Computed values

Within DD-PBE0, an O vacancy occupied by a single H atom in amorphous In-Ga-Sn-O (In:Ga:Sn = 4:1:1) (remark: a learned potential made the glass; not checked against measurements; some of its traps are shallow in r2SCAN, and may ionise in a larger cell; leaves out sites that trap nothing; at some sites another trap is over 1 eV lower) is found to have a site-to-site variation (standard deviation) of the +1/-1 defect level of 0.28 eV and a standard deviation over sites of the transition level ε(+1/-1), including any exothermic hop at each charge of 0.41 eV. Within HSE06 (relaxed in HSE06), F on O's site in amorphous In-Ga-Zn oxide (In:Ga:Zn = 1:3:6) (remark: a learned potential made the glass; not checked against measurements; some of its traps are shallow in r2SCAN, and may ionise in a larger cell) is found to have a site-to-site variation (standard deviation) of the +1/-1 defect level of 0.20 eV. Within HISS, interstitial hydrogen in amorphous indium tin oxide (In:Sn = 5:1) (remark: a learned potential made the glass; not checked against measurements; some of its traps are shallow in r2SCAN, and may ionise in a larger cell) is found to have a site-to-site variation (standard deviation) of the +1/-1 defect level of 0.31 eV and a standard deviation over sites of the transition level ε(+1/-1), including any exothermic hop at each charge of 0.32 eV. Within HSE06 (relaxed in HSE06), V_O in a-In-Si-O (In:Si = 5:1) (remark: a learned potential made the glass; not checked against measurements; the RPA puts such levels lower in energy; leaves out sites that trap nothing; some of its traps are shallow in r2SCAN, and may ionise in a larger cell) is found to have a site-to-site variation (standard deviation) of the +2/0 defect level of 0.53 eV, a standard deviation over sites of the transition level ε(+2/0), including any exothermic hop at each charge of 0.46 eV and a σ[ε(+2/0)] over sites, both charges kept on one site of 0.54 eV. interstitial O in amorphous In-Ga-Zn oxide (In:Ga:Zn = 3:1:1) was studied in DD-PBE0 (remark: a learned potential made the glass; not checked against measurements, and a related check on crystals missed), where its site-to-site variation (standard deviation) of the 0/-2 defect level equals 0.21 eV and its standard deviation over sites of the (0/-2) transition level above the valence band maximum equals 0.19 eV.